Calculated properties

DFT-HSE06 run on amorphous indium-gallium oxide (1:5 In:Ga), O vacancy holding one H (charge 0; as H on metal; the missing O was bonded to 4 Ga; nearest metals Ga at 1.9 Å, Ga at 2.1 Å, Ga at 2.5 Å, Ga at 2.5 Å and Ga at 2.6 Å) (remark: not checked against measurements; a learned potential made the glass; it may ionize in a larger cell) finished: energy relative to the mean of the two neighbouring charge states (positive if this form is never stable) = 1.41 eV
binary-encounter-Bethe (BEB) theory on Hartree-Fock orbitals with an ωB97M-V threshold run on gaseous BiCl2, name: bismuth dichloride (remark: this method missed its lab check) finished: peak total electron-impact ionization cross section = 10.9 Å²
rev-vdW-DF2 run on clean Rh(111), band of the antisymmetric Rh-N stretch of NH bonded to N and two Rh (one mode per cell) at the reacting site after the step N2H4 → NHNH2* + H* (N2H4 dissociates at a bond to H), 1.0 nm² supercell (remark: not checked against measurements; the product may have lower forms) finished: infrared intensity (per cell, field normal to the surface) = 0.0 km/mol
TASK on r2SCAN geometries run on InP (F-43m) with 6.25% of the In atoms replaced by Ca (1.2×10²¹ cm⁻³), non-SOC calculation, ordered array of charge-neutral dopants, undoped r2SCAN+rVV10 cell parameters (remark: the same calculation in HSE06 missed its lab check) finished: calculated change in the band gap on doping (between the host-like band edges) = 0.155 eV
HISS run on V_O + SH complex near the a-SiO2/a-InGaZnO4 interface, 0.8 Å from interface 1 on the amorphous InGaZnO4 side (remark: one site in one model; a lower structure may be missing; the passivant doesn't stay bonded at the defect; includes a wider rearrangement of the stack; an unsure charge correction; not checked against measurements) finished: binding energy (positive if bound) relative to a free SH radical (Fermi level at the VBM of amorphous InGaZnO4) = 11.20 eV, binding energy (positive if bound) relative to a free SH radical (Fermi level at mid-gap of amorphous InGaZnO4) = 4.21 eV
r2SCAN + Kubo-Greenwood on PBEsol geometries run on a-Ta36Ti24N40, melt-quenched, static structure (remark: this method missed its lab check on glasses; one sample is partly crystalline; a learned potential made the glass) finished: residual resistivity = 237 μΩ cm
RPBE//rev-vdW-DF2 run on Ir(MeCp)(chd) adsorbed on Ir(211) precovered with 1.6 (MeCp) per nm², 1.82 nm² cell, chd: 1,3-cyclohexadiene (remark: the same calculation in rev-vdW-DF2 missed its lab check on clean surfaces; an adsorbate's ring lies on the surface, and has nearly left its metal; an adsorbed state may be short-lived) finished: change in adsorption energy from the clean surface (positive if weaker) = 3.07 eV
r2SCAN+rVV10 run on single V adatom on suspended monolayer 1H (trigonal prismatic) MoS2 with one Mo site occupied by Nb, at the relaxed adatom position (remark: this method missed its lab check) finished: distance from the sheet's mid-plane = 2.96 Å
transition-state theory on PBEsol with r2SCAN+rVV10's prefactor run on isolated Sb adatom on the bare AlN(10-10) surface (remark: the same calculation in r2SCAN+rVV10 missed its lab check on barriers) finished: rate per path of hopping in the easiest direction (25 °C) = 4000 s⁻¹, rate per path of hopping in the easiest direction (100 °C) = 230000 s⁻¹, rate per path of hopping in the easiest direction (250 °C) = 2.3e+07 s⁻¹, rate per path of hopping in the easiest direction (400 °C) = 3e+08 s⁻¹
DD-RSH-CAM run on ordered In0.25Al0.75P (P-43m, No. 215), substitutional Pd impurity at the In site (PdIn), ordered phase of the alloy finished: lowest stable charge = -2 e
r2SCAN ΔSCF on r2SCAN+rVV10 geometries run on bare monoclinic HfO2(-111), C atom (in C4H12NSi; bonded to 3 H and N; one of 2 alike) of reacted SiMe2(NMe2)2 (split into C4H12NSi (on Hf and O) and C2H6N (on Hf)), coverage 0.76 per nm² (remark: not checked against measurements; other products may be lower) finished: core-level C 1s binding-energy shift (relative to C bonded to 3 H and N in gaseous SiMe2(NMe2)2) = 0.26 eV
LAK on r2SCAN geometries run on amorphous indium-zinc oxide (5:1 In:Zn), O atom (bonded to 2 In and 2 Zn; 3.31 Å from the defect) at an O vacancy holding one H (charge -1; as H on metal; the missing O was bonded to 4 In; nearest metals In at 1.9 Å, In at 2.0 Å, In at 2.3 Å, In at 2.9 Å and Zn at 3.7 Å) (remark: such values missed their lab check; a learned potential made the glass; it may ionize in a larger cell; metals trap two of the electrons, and in HSE06 such forms are almost never as stable as charge +1) finished: quadrupole coupling C_Q of ¹⁷O = -3.04 MHz
DD-RSH-CAM run on ordered Mg0.75Cd0.25Te (P-43m, No. 215), substitutional N impurity at the Te site (NTe), ordered phase of the alloy (remark: a charge may not be stable; a further charge may be stable; a lower state may be missing; this method missed its lab check) finished: highest stable charge = 3 e
BEEF-vdW on rescaled rev-vdW-DF2 geometries run on interstitial hydrogen impurity just beneath the (110) face of niobium, H: 1.6 at./nm², strongest-binding site 2.15–4.3 Å deep finished: absorption energy (H taken from gaseous ½ H2, negative if exothermic) = -0.25 eV
DFT-PBEsol run on CuInP2S6-type monolayer of CuInP2Se6, at +4% biaxial strain, in a form with the mobile ion in the middle plane, moved towards the phosphorus, on the polar form's lattice (remark: not checked against measurements) finished: energy relative to the polar form = 121.72 meV per 10-atom cell
HISS run on regular oxygen atom near the interface of amorphous SiO2 on β-phase Ga2O3(-201), 1.4 Å into the amorphous SiO2 from interface 1, total charge +1, reaction: among the atoms of O-H, a step that breaks Ga-O and O-H and forms O-H (remark: one path at one site in one model; a more direct path may be much lower; the products have a lower arrangement; not checked against measurements) finished: reverse barrier = 0.21 eV
LAK on r2SCAN geometries run on amorphous indium-gallium oxide (1:2 In:Ga), O atom (bonded to 3 Ga at 1.84 to 1.90 Å), defect-free, melt-quenched sample 5 (remark: such values missed their lab check; a learned potential made the glass) finished: quadrupole coupling C_Q of ¹⁷O = 6.44 MHz
r2SCAN on r2SCAN+rVV10 geometries run on hydroxylated monoclinic ZrO2(001), with 7.5 bridging OH per nm², C atom (in C8H24N4Ta; bonded to 3 H and N; one of 8 alike) of the adsorbed product of the step O-H* + Ta(NMe2)5 → O-Ta(NMe2)4* + HNMe2, coverage 0.93 per nm² (remark: the product may have lower forms) finished: Bader charge of C (ground state) = 0.42 e, Bader charge of C (with the core hole, counting its charge) = -0.75 e, adsorbate's gain of Bader electrons with the core hole (which overstates the charge transfer) = 0.14, range of the initial-state C 1s shifts over the like atoms (highest less lowest) = 0.49 eV
r2SCAN + one-dimensional multiphonon theory with HSE06 coupling run on C (Fd-3m), O on C's site, net spin 1 μB at charge -1 and 0 μB at charge -2 (remark: one charge would lose its carrier to a band; such values missed their lab check badly, and real capture can be far faster) finished: direct multiphonon capture cross-section at 300 K (electron capture at charge -1) = 5e-24 cm²
transition-state theory on RPBE//r2SCAN+rVV10 run on fluorinated α-Al2O3(0001), θ(F) = 15.3 nm⁻², ligand transfer F* + SiH2Cl2 → Cl* + SiH2FCl, which hands Cl to a top Al atom (originally bonded to 3 O and 3 F), surface unit cell of 1.37 nm² (remark: r2SCAN+rVV10 missed its lab check on barriers; a surface atom is also pulled from its site) finished: log10 of the rate of crossing the barrier in s⁻¹ (from the gas at 1 Torr, per free site, 150 °C) = -41.6, log10 of the rate of crossing the barrier in s⁻¹ (from the gas at 1 Torr, per free site, 250 °C) = -33.3, log10 of the rate of crossing the barrier in s⁻¹ (from the gas at 1 Torr, per free site, 350 °C) = -27.7
PBEsol on HSE06 geometries run on h-boron nitride (P63/mmc, No. 194), Be–C defect pair (BeB–CN), at the measured lattice, charge 0, spin 1, about C2v symmetry, nucleus: B with 3 N at 1.44 to 1.45 Å, 3.74 Å from the atom with the most spin, mean of 2 alike (remark: the ground state is unsure) finished: isotropic ¹¹B hyperfine coupling a = 3.49 MHz, axial ¹¹B hyperfine coupling b (A∥ = a + 2b) = 1.02 MHz, quadrupole coupling eQVzz/h of ¹¹B = 3.43 MHz, net spin on the atom (in its Voronoi cell) = 0.010 electrons
PBEsol ΔSCF on r2SCAN geometries run on cubic yttrium(III) oxide, Ca–Zr defect pair (CaY–ZrY), charge 0, on the Y site with 6 O at 2.28 Å and the Y site with 6 O at 2.25 to 2.33 Å, atom: O with 1 Zr at 2.06 Å, 2 Y at 2.28 to 2.37 Å and 1 Ca at 2.46 Å, 2.1 Å from the defect (remark: such values missed their lab check) finished: core-level O 1s binding-energy shift (relative to the perfect crystal) = 0.14 eV
RPBE on rescaled r2SCAN geometries run on iridium monosilicide (IrSi) (Pnma, No. 62), suspended (101)-oriented film, 1.66 nm in thickness,, slab of 24 atomic layers cleaved to leave Ir 0.21 Å above the underlying Si plane on each face (remark: not checked against measurements) finished: excess energy over the bulk crystal (0 K) = 0.215 eV/atom, excess energy per nominal surface area (0 K) = 1.98 J/m²
r2SCAN+rVV10 run on Nb(111)/wz-Al0.67Sc0.33N(0001)/Nb(111) heterostructure under short-circuit conditions, 8-cation-plane alloy film, zigzag-chain minority-cation order, Nb (bcc) strained to match, abrupt contacts, single-domain state (remark: not checked against measurements; the electrode is strained by up to 5.3%) finished: out-of-plane zero-field polarization of the structure in the film's middle (counted from the layered hexagonal structure) = 106.0 μC/cm², electric displacement field in the film's middle = 105.3 μC/cm², out-of-plane strain in the film's middle (relative to the bulk at the same in-plane lattice) = 0.0 %
HSE06//r2SCAN+rVV10 run on single Mn atom adsorbed on monolayer 1T-HfSe2 (remark: the same calculation in r2SCAN+rVV10 missed its lab check on barriers; the program warned about an electronic state; may depend on the cell and k-mesh) finished: hopping diffusion barrier in the easiest direction = 0.476 eV
r2SCAN+rVV10//rev-vdW-DF2 run on reaction H2O* + O* → 2 OH* on Ru/Si-terminated CsCl-type RuSi(110) precovered with 14.4 Si per nm², 0.97 nm² surface supercell (remark: the same calculation in rev-vdW-DF2 missed its lab check on clean surfaces' barriers; the surface itself rearranges; an adsorbed state may be short-lived) finished: reverse activation barrier from the separately adsorbed products = 0.73 eV
HISS run on oxygen occupying an arsenic lattice site near the interface of Al2O3 on As-terminated In0.5Ga0.5As(001), at 7.3 Å into In0.5Ga0.5As off interface 1, the As-terminated In0.5Ga0.5As (001) upper face bordering Al2O3, with bonds to 2 Ga and 2 In (remark: one site in one model; the same calculation in HSE06 missed its lab check) finished: effective correlation energy U (charge 0) = -0.47 eV
DFT-HSE06 run on cubic indium monophosphide (F-43m, No. 216), substitutional Na impurity at the In site (NaIn), charge -1, spin 1/2, about C3v symmetry, nucleus: P with 3 In at 2.55 to 2.56 Å and 1 Na at 2.79 Å, with the most spin (remark: the isotropic part lacks core polarization) finished: principal ³¹P hyperfine value (smallest in size) = -108 MHz, principal ³¹P hyperfine value (middle in size) = -108 MHz, principal ³¹P hyperfine value (largest in size) = 569 MHz
PBE0-D3(BJ)//ωB97X-D3(BJ) run on homogeneous gas reaction in which MoO2I2 and Al(C2H5)3 swap ligands to yield MoO2(C2H5)I and Al(C2H5)2I (remark: not checked against measurements) finished: reaction enthalpy at 298 K = -52.0 kJ/mol
HSE06 on r2SCAN geometries run on amorphous gallium-zinc oxide (1:5 Ga:Zn), Ga atom (bonded to 4 O; 3.56 Å from the defect) at interstitial H (charge -1; as H on metal; nearest metals Zn at 1.6 Å, Zn at 1.7 Å, Ga at 3.3 Å, Zn at 3.4 Å and Zn at 3.5 Å) (remark: such values missed their lab check; a learned potential made the glass; usually not the lowest form at this charge; includes a lasting rearrangement of the glass) finished: quadrupole coupling C_Q of ⁷¹Ga = 33.1 MHz
r2SCAN with semicore states run on amorphous indium-gallium oxide (2:1 In:Ga), O atom (bonded to 3 In and 1 Ga at 1.91 to 2.43 Å), defect-free, melt-quenched sample 8 (remark: such values missed their lab check; a learned potential made the glass) finished: quadrupole coupling C_Q of ¹⁷O = 3.94 MHz
RPBE on r2SCAN geometries run on rhodium aluminide (RhAl) (Pm-3m, No. 221), Ge diffusion by exchange with a vacancy, Al-substitutional, in a pair with V_Al, rich limits at Δμ_i = 0 or zero vacancy formation energy, whichever is reached first, without other compounds (remark: the same calculation in r2SCAN missed its lab check; an upper bound; diffusion in real samples may be far faster) finished: activation energy of diffusion with equilibrium vacancies (Rh-rich) = 1.68 eV, activation energy of diffusion with equilibrium vacancies (Al-rich) = 3.26 eV